| formula | space group | system | functional | result |
|---|---|---|---|---|
| InAu2 | Fd-3m | - | DFT-r2SCAN | ΔHf -0.05 eV atom⁻¹ |
| Pt3BaB2 | P6/mmm | in the unit cell of BaRh3B2 | DFT-r2SCAN | electronic density of states near the Fermi level (within about 0.2 eV) 0.501 states/eV per atom; directionally averaged bare plasma frequency 5.172 eV; intraband plasma energy for polarisation parallel to the basal plane 4.806 eV; intraband plasma energy for polarisation parallel to the c axis 5.835 eV; mean ρ0 × λ over crystal directions 10.98 10⁻¹⁶ Ω m²; basal-plane ρλ 11.64 10⁻¹⁶ Ω m² |
| BiAg2NaBr4Cl2 | P1 | - | PET-OMat-S (machine-learned potential) | ΔHf -0.95 eV atom⁻¹ |
| TlZnF3 | Pm-3m | - | DFT-r2SCAN | unit-cell parameter a 4.121 Å; density 7.754 g/cm^3; ⟨dNN⟩ 2.231 Å; average distance between Zn and its 6 nearest neighbours 2.060 Å |